According to GW (G₀W₀@PBE), ScAlO3 (space group R32) has a calculated band gap of 7.03 eV.
Measurements on BAs (F-43m) find a band gap of 1.82 eV (zincblende). At the PBE0@PBE level, cubic BAs shows a calculated band gap of 2.49 eV.
At the DFT-PBE level, the (010) surface of HfTiN (space group Cmmm) (15.1 Å film) shows a calculated band gap of 0.00 eV.
At the DFT (LDA) level, a sheet of Janus PtSSe (space group P3m1) (2 layers) shows a calculated band gap of 0.30 eV.
According to DFT-HSE06, Si2GeSn (space group R3m) has a calculated band gap of 0.67 eV.
At the optB88-vdW level, a (111) film of Ir2P (around 10 angstroms thick, outermost iridium swapped out for ruthenium) shows a calculated band gap of 0.00 eV.
According to GW (G₀W₀@PBE), GaAl5PSb2As3 (space group Pm) has a calculated band gap of 1.23 eV.
According to DFT (LDA), a sheet of CuSn3O4 (space group I4mm) (2 ML) has a calculated band gap of 0.00 eV.
At the DFT (LDA) level, a sheet of MoSeTe (space group R3m) (number of layers: 1) shows a calculated band gap of 1.40 eV.
At the DFT-r2SCAN level, the (11-20) surface of ZrVC2 (space group R-3m) (4.7 Å film) shows a calculated band gap of 0.00 eV.
At the DFT-PBE level, the Ti2SiGe(100) surface (space group C2/m) (4.3 Å thick) shows a calculated band gap of 0.00 eV.
At the HSE06@PBE level, NaNbN2 (space group R-3m) shows a calculated band gap of 2.10 eV.